Computed values

Task: estimate the DD-PBE0 + transition-state theory with r2SCAN prefactors result for an O vacancy in amorphous InGaZnO4 of low density (5.24 g/cm³) (168-atom sample no. 1) (remark: a learned potential made the glass; not checked against measurements; corrected for the glass's own relaxation).
Answer: log D (base 10, D in cm²/s) at 100 °C with E_F pinned at the CBM and trapping in the 0 charge state -39.9, log D (base 10, D in cm²/s) at 200 °C with E_F pinned at the CBM and trapping in the 0 charge state -31.6, log D (base 10, D in cm²/s) at 300 °C with E_F pinned at the CBM and trapping in the 0 charge state -26.3 and log D (base 10, D in cm²/s) at 400 °C with E_F pinned at the CBM and trapping in the 0 charge state -22.6

Task: estimate the rev-vdW-DF2 result for Hf substituting for one Rh atom at a depth of 1.8 Å in Rh(100).
Answer: vertical offset of Hf above the highest atoms of the clean substrate -1.74 angstrom, Hf off-centering distance 0.09 angstrom, closest hafnium–rhodium contact distance 2.65 angstrom, Bader effective charge of Hf 1.58 e and largest atomic displacement in the host lattice 0.08 angstrom

Q: What does LAK on r2SCAN geometries give for an O atom (neighbours Zn at 1.94 Å (which has 5 O), Zn at 1.99 Å (4 O), Ga at 2.11 Å (6 O), In at 2.15 Å (5 O); 2.35 Å from the defect) with the most spin in its sphere at interstitial H (charge 0; as H on metal; nearest metals Zn at 1.7 Å, Zn at 1.7 Å, Ga at 2.7 Å, Zn at 3.1 Å and In at 3.2 Å) in In-Ga-Zn oxide (amorphous, 1:1:2 metal atomic ratio) (remark: a learned potential made the glass; the structure isn't a minimum in HSE06; this form is never the stable one in HSE06)?
A: The s-projected atomic spin population (PAW sphere) is 0.006 electrons and the p-orbital spin population in the atom's PAW sphere is 0.175 electrons.

Q: What does RPBE//r2SCAN+rVV10 give for the reaction HF(g) → F(surface) + 1/2 H2(g) on Mo(100) slab, initially bare, with F surface coverage of 30.3 atoms per square nanometre (0.79 nm² supercell) (remark: r2SCAN+rVV10 missed its lab check; a rebuilt layer, which a real surface needn't reach; its electronic state is in doubt; r2SCAN+rVV10's magnetism here may be an artefact)?
A: The mean ΔE_rxn from zero up to this coverage is -0.50 eV.

Task: estimate the HSE06 (partly with r2SCAN force constants) + T-matrix and Boltzmann transport result for the As_In defect in InP (N_defect = 1e20 cm^-3, charge state +2, free-carrier scattering omitted) (remark: the same calculation in r2SCAN missed its lab check on dopants that give free carriers; the defect's scattering is probably a little low).
Answer: κ_L at 200 K 51.2 W/m-K, κ_L at 400 K 27.6 W/m-K and κ_L at 600 K 18.7 W/m-K

Task: estimate the r2SCAN+rVV10 result for O3 on H-terminated Si0.5Ge0.5(100)-(2×1), with one H per dimer atom (adsorbed without dissociation, 0.82/nm²) (remark: one random arrangement of the alloy; at best metastable, as a reacted form is lower in r2SCAN+rVV10; a bond of the surface opens).
Answer: d_min(O_ads-Si_surf) 1.70 angstrom and largest change in O–O bond distance upon adsorption 0.224 angstrom

Q: What does PBEsol (partly with r2SCAN force constants) + T-matrix and Boltzmann transport give for the Sr_Al defect in alpha-Al2O3 (off-centre Sr configuration, q = -1, n_def = 1 × 10^20 cm^-3, phonon–electron scattering omitted, directional avg.) (remark: the same calculation in r2SCAN missed its lab check on dopants that give free carriers; the defect's scattering is probably a little low)?
A: The κ_L at 200 K is 41.6 W/m-K, the κ_L at 400 K is 19.5 W/m-K and the κ_L at 600 K is 13.5 W/m-K.

Task: estimate the r2SCAN+rVV10 result for polar orthorhombic (Pca21) Hf0.5Zr0.5O2 with Ga on 6.25% of the cation sites and compensating vacancies on 1.56% of the O sites ((001) film, -3% epitaxial strain, one Hf15Zr15Ga2O63 SQS supercell) (remark: not checked against measurements).
Answer: mean strain-clamped static permittivity, electronic plus ionic 22.6, out-of-plane static relative permittivity of the film, strain-clamped 27.2, mean optical dielectric constant 4.86, ε_11^S (static, a = long axis) 18.7, clamped static relative permittivity along b 21.8 and low-frequency dielectric constant along [001], the polar axis, at constant strain 27.2

Task: estimate the rev-vdW-DF2 result for conversion of the ring species cyclo[CCHCH2CH(O)CHCH]* to cyclo[CCHCHCH(O)CHCH]* with release of H* onto Ru(10-15) (remark: not checked against measurements).
Answer: energy of reaction with all species adsorbed separately -0.59 eV

Task: estimate the r2SCAN+rVV10 result for the etch step (*CH2)2(*O)SiF + H(g) → (*CH2)(*O)SiF• + *CH3 (H• breaking the Si-C back bond, from the C side; CH2 in place of two of the site's O neighbours) on α-cristobalite SiO2(101) with 4.9 ≡Si-OH per nm² (one OH per surface Si bearing it) (1.63 nm² supercell) (remark: not checked against measurements).
Answer: E_ads of the reactant prior to reaction (more negative = stronger binding) -0.08 eV

Q: What does DFT-HSE06 give for interstitial F in a stack of orthorhombic Hf0.5Zr0.5O2 between TiN(111) electrodes with 5.6 more O per nm² (interface 2, 2.1 Å from the electrode's surface plane, 6.3×10¹³ /cm²) (remark: one site in one model; run without spin; only its sign was checked against measurements)?
A: The change in electron barrier height, ΔΦ_B,n (positive = higher EWF) is 0.16 eV.

Q: What does rev-vdW-DF2 on r2SCAN+rVV10 geometries give for the reaction Ti-O + HF → Ti-F + H-O of one molecule with one Ti-O bond in amorphous-phase TiO2 (attack on the Ti of an TiO5 unit at one 1.78 Å bond chosen for a low saddle point, leaving O shared by 2 Ti with a bridging angle of 131°) (remark: barely checked against measurements; a learned potential made the glass; other bonds change too; probably about 0.2 eV too low, to judge by coupled cluster on molecules; the search is unsure in glasses with a metal; includes the molecule's move from another atom, where it may react more easily; the attacked bond doesn't fully break)?
A: The barrier height from the molecule's lowest-energy configuration adjacent to the bond is 0.13 eV.

Q: What does r2SCAN-D4/SMD//B3LYP-D4 with no outer waters give for the formation of [Fe(SO3)(H2O)5]⁺ and H2O from [Fe(H2O)6]³⁺ and SO3²⁻ in aqueous solution (ligand, in any protonation state: sulfite) (remark: the same calculation in ωB97M-V/SMD missed its lab check; the method's mean absolute error on like measurements is 8.8 log units)?
A: The lg K for complex formation at 25 °C is 33.2.

Q: What does optB88-vdW//rev-vdW-DF2 give for the reaction IrO(EtCp)* → IrO* + (EtCp)* on Ir(111) (remark: the same calculation in rev-vdW-DF2 missed its lab check; a much lower path may exist; DFT didn't follow the whole path)?
A: The forward activation barrier from the adsorbed reactant is 1.08 eV.

Task: estimate the optB88-vdW//rev-vdW-DF2 result for the dissociation of CHC* into C2* and H* on the Si-terminated TiSi(210) surface (lattice parameters b < c < a) (remark: the same calculation in rev-vdW-DF2 missed its lab check).
Answer: forward activation barrier from the adsorbed reactant 1.19 eV

Q: What does optB88-vdW//r2SCAN+rVV10 give for the reaction AsH3 → AsH2* + H* (opening one of the surface's Si-Si bonds) on Si(110) at 1 ML H coverage (one H on every top-layer Si) (surface cell area 1.25 nm²) (remark: r2SCAN+rVV10 missed its lab check on barriers)?
A: The activation barrier from the adsorbed state is 2.15 eV and the apparent activation energy relative to the separated reactants is 1.94 eV.

Task: estimate the r2SCAN+rVV10 result for N on S's site beside N on S's site in the same plane in free-standing monolayer 2H-MoS2 (remark: not checked against measurements).
Answer: complex binding energy (positive if bound) for neutral defects 0.20 eV

Q: What does r2SCAN+rVV10 give for one Sb atom on free-standing monolayer 1T-PtSe2 with one Pt vacancy (at the transition state for passing through) (remark: the highest hop lies on one face, not in the crossing)?
A: The z coordinate relative to the sheet's mid-plane is 3.51 angstrom, the Q_B(Sb) is 0.37 e, the m_Hirshfeld(Sb) is 0.81 μ_B, the total magnetic moment is 1 μ_B, the shortest Sb-Se distance is 2.47 angstrom and the energy cost of deforming the sheet is 0.16 eV.

Task: estimate the ωB97X-D3(BJ) result for gaseous AlBr3⁺ (doublet, cation of: aluminium tribromide).
Answer: length of the shortest bond between central Al and ligand Br 2.154 angstrom, longest Al–Br distance from the central atom to a ligand 2.270 angstrom, θ_min(Br–Al–Br) 81 deg and largest Br–Al–Br bond angle 139 deg

Task: estimate the DFT-r2SCAN result for an O atom (bonded to 2 In and 2 Zn; 3.46 Å from the defect) at an O vacancy (charge +2; the missing O was bonded to 4 Zn; nearest metals Zn at 2.4 Å, Zn at 2.5 Å, Zn at 2.6 Å, Zn at 2.6 Å and Zn at 3.3 Å) in amorphous indium-zinc oxide (1:3 In:Zn) (remark: such values missed their lab check; a learned potential made the glass; includes a lasting rearrangement of the glass).
Answer: ¹⁷O quadrupole coupling constant (C_Q) -2.13 MHz and η (EFG) 0.62

Task: estimate the harmonic transition-state theory on optB88-vdW//rev-vdW-DF2 result for Al(acac)I* + I* formation from Al(acac)I2* at the Al/Ni-terminated (110) facet of NiAl (acac: acetylacetonate) (remark: the same calculation in rev-vdW-DF2 missed its lab check on barriers).
Answer: log10 of the forward rate coefficient in s⁻¹ at 200 °C 10.2, log10 of the forward rate coefficient in s⁻¹ at 300 °C 10.6, log10 of the forward rate coefficient in s⁻¹ at 400 °C 10.9, log10 of the reverse rate constant in s⁻¹ at 300 °C, per site at unit coverages -0.2 and log10 γ at 300 °C, γ = reaction probability per gas-surface collision -0.7

Q: What does HISS give for the Co_i defect in m-HfO2 (total magnetic moment 2 μB for q = +3 and 1 μB for q = +2) (remark: such values missed their lab check)?
A: The vertical emission energy for radiative electron capture at charge state +3 is 4.30 eV and the vertical optical transition energy for electron ionization at q = +2 is 6.19 eV.

Task: estimate the ωB97M-V/SMD//B3LYP-D4 with 12 explicit outer waters and a learned potential's vibrations result for the aqueous conversion of [In(C3H4N2)2(H2O)4]³⁺ (octahedral, singlet, ligand bound by 2 ring N, protonated at ring N ×2) to [In(C3H4N2)2(H2O)5]³⁺ (pentagonal bipyramidal, singlet, ligand bound by 2 ring N, protonated at ring N ×2) (balanced by liquid water; ligand, in any protonation state: imidazole) (remark: not checked against measurements; unsure by about 10 kJ/mol).
Answer: standard-state Gibbs free energy change (25 °C) 31.0 kJ mol⁻¹

Task: estimate the HSE06-D3(BJ)//r2SCAN+rVV10 result for the etch step *AlCl2 + Cl2(g) → *AlCl2-Cl + Cl (on 1 Al and 1 N) (Cl2 splitting its Cl-Cl bond; once the site has reacted with 2 Cl2) on bare AlN(10-10) (0.93 nm² cell) (remark: not checked against measurements; a barrierless path may exist; a higher saddle may lie on the way; a lower path may exist; other bonds change too; the product is barely a minimum; the product isn't quite the equation's; the saddle covers only a later part of the step; the saddle covers only part of the step).
Answer: transition-state energy relative to the final state, E_TS − E_FS 0.00 eV